optB88-vdW//rev-vdW-DF2 predicts that the elementary step AlH2Cl* → AlHCl* + H* on the Al/Cu-terminated θ-CuAl2(101) surface (remark: the same calculation in rev-vdW-DF2 missed its lab check) has an intrinsic activation energy of the surface step, from the adsorbed reactant of 0.20 eV and a saddle-point energy with respect to the gaseous reactant of -1.28 eV. r²SCAN on HSE06 geometries gives the Ca-F pair (Ca_Hf–F_O) in m-HfO2 (charge 0, spin 1/2, on the O site with 3 Hf at a mean 2.08 Å, about C1 symmetry, nucleus: Ca with 1 F at 2.23 Å and 6 O at 2.25 to 2.38 Å, part of the defect, 2.35 Å from the atom with the most spin) (remark: this charge is never the stable one) a ∫(ρ↑ − ρ↓) dV over the atom's Voronoi cell of 0.014 electrons.